* O3 W1 in #63: GGA-PBE reciprocal of the direction-averaged inverse hole effective mass 1.726 m_0
* La1 N1 O2 Zr1 in #51: rSCAN (remark: doubtful) reciprocal of the direction-averaged inverse hole effective mass 0.663 m_0
* F4 In1 K1 in #119: r²SCAN (remark: doubtful) reciprocal of the direction-averaged inverse hole effective mass 4.582 m_0
* hexagonal BN, (0001) biaxial strain, ε = +1%: rev-vdW-DF2 (remark: doubtful) reciprocal of the direction-averaged inverse hole effective mass 1.181 m_0
* Hf1 O6 Sn1 Sr2 in #87: GGA-PBEsol (remark: doubtful) reciprocal of the direction-averaged inverse hole effective mass 2.071 m_0
* As4 Ba1 Cd4 Sr1 in #164, under 2 GPa: GGA-PBE (remark: doubtful: the gap is so narrow that the bands may be inverted) reciprocal of the direction-averaged inverse hole effective mass 0.070 m_0
* Hf1 O8 Si1 Zr2 in #82: GGA-PBE reciprocal of the direction-averaged inverse hole effective mass 2.180 m_0
* Al1 Nb1 O7 Sr3 in #107: rSCAN reciprocal of the direction-averaged inverse hole effective mass 1.335 m_0